Calculations on an O atom (bonded to 2 In, 1 Ga and 1 Zn; 3.42 Å from the defect) at interstitial H (charge +1; as a hydroxyl; nearest metals In at 2.6 Å, In at 2.7 Å, Ga at 3.0 Å, Ga at 3.1 Å and Zn at 3.1 Å) in a-InGaZnO₄ (low density, 5.24 g/cc) with DFT (r2SCAN) (remark: not checked against measurements; a learned potential made the glass; without the cell's charged background, about 0.2 eV higher per unit of positive charge; with the core hole its sign may differ) yield a ΔEB(O 1s, initial state) with respect to the pristine-film O average of 0.14 eV and a defect-induced initial-state shift in the O 1s binding energy of the same atom of 0.05 eV.